First-principles data

r²SCAN predicts that Ti2SiC MAX phase has a magnetic moment of 0.00 μB per atom.
r²SCAN predicts that Lu4NiAu3Pb4 [P-43m] has a magnetic moment of 0.00 μB per atom.
HSEsol gives NaCd26Se26At [R3m] a magnetic moment of 0.00 μB per atom.
r2SCANh gives anti-bixbyite Mg3N2 a magnetic moment of 0.00 μB per atom.
r2SCAN+rVV10 gives MgBe3Te4 (magnesium beryllium telluride) [P63mc, no. 186] a magnetic moment of 0.00 μB per atom.
r2SCAN+rVV10 predicts that CuAu2TaTe4 (copper gold tantalum telluride) [P-42m, no. 111] has a magnetic moment of 0.00 μB per atom.
r2SCAN+rVV10 gives LiMg10O9(OH)F2 [R-3m, no. 166] a magnetic moment of 0.00 μB per atom.
PBEsol gives Ta8Pt2C7 [P-3m1] a magnetic moment of 0.00 μB per atom.
HSE06 gives CaMgW2O8 [P21/c] a magnetic moment of 0.00 μB per atom.
r²SCAN gives HfZrO4 (hafnium zirconium oxide) [I41/a, no. 88] a magnetic moment of 0.00 μB per atom.
r²SCAN predicts that Sr2ZrTiO6 (strontium zirconium titanium oxide) [P21/c, no. 14] has a magnetic moment of 0.00 μB per atom.
r2SCAN+U predicts that Mo17O24 [R-3] has a magnetic moment of 0.00 μB per atom.
r2SCAN+rVV10 predicts that KRh2Sb2 [Pnma] has a magnetic moment of 0.00 μB per atom.
r²SCAN predicts that Os3Ir2ZnSi4 (osmium iridium zinc silicide) [R-3m, no. 166] has a magnetic moment of 0.00 μB per atom.
r2SCAN+rVV10 predicts that Sr2Al4PoTe7 [C2, no. 5] has a magnetic moment of 0.00 μB per atom.
r2SCAN+rVV10 gives KLiCdTe2 (potassium lithium cadmium telluride) [Cmc21, no. 36] a magnetic moment of 0.00 μB per atom.
r²SCAN predicts that Co3Al4 intermetallic [R-3m, no. 166] (remark: the magnetic order is undecided) has a magnetic moment of 0.00 μB per atom.
r2SCAN+rVV10 gives KPtVO4 (potassium platinum vanadium oxide) [P42/mnm, no. 136] a magnetic moment of 0.00 μB per atom.
r²SCAN predicts that Ta2VN5 (tantalum vanadium nitride) [Cmcm, no. 63] has a magnetic moment of 0.00 μB per atom.
r²SCAN gives Rh7AsP3 [P4/nmm, no. 129] a magnetic moment of 0.00 μB per atom.
r²SCAN predicts that Cu6PtO8 [P2/m] (remark: the magnetic order is undecided) has a magnetic moment of 0.01 μB per atom.
r²SCAN gives CuAu8In7Se16 (copper gold indium selenide) [P2, no. 3] a magnetic moment of 0.00 μB per atom.
r²SCAN gives Pt4Zn3Ge4 (platinum zinc germanide) [R-3m, no. 166] a magnetic moment of 0.00 μB per atom.
HSE06 predicts that Pb15NiS32 [C2] has a magnetic moment of 0.04 μB per atom.
r²SCAN gives LaCu3Ni4O12 (lanthanum copper nickel oxide) [Im-3, no. 204] a magnetic moment of 0.20 μB per atom.
r²SCAN gives Ir2SnSb (iridium tin antimonide) [P-6m2, no. 187] a magnetic moment of 0.00 μB per atom.
r²SCAN gives CaNb2O4 (calcium niobium oxide) [Cmcm, no. 63] (remark: the magnetic order is undecided) a magnetic moment of 0.04 μB per atom.
r2SCANh gives Ag15Al16RhSe24S8 [P1, no. 1] (remark: the magnetic order is undecided) a magnetic moment of 0.03 μB per atom.
r²SCAN predicts that Nb2AuB (niobium gold boride) [Cmcm, no. 63] has a magnetic moment of 0.00 μB per atom.
r²SCAN gives PaB2C [Cmmm] a magnetic moment of 0.00 μB per atom.
r2SCAN+rVV10 gives Mg12Zn3ReTe16 (magnesium zinc rhenium telluride) [I-43m, no. 217] a magnetic moment of 0.00 μB per atom.
HSEsol predicts that stannite Cu2HgSnTe4 has a magnetic moment of 0.00 μB per atom.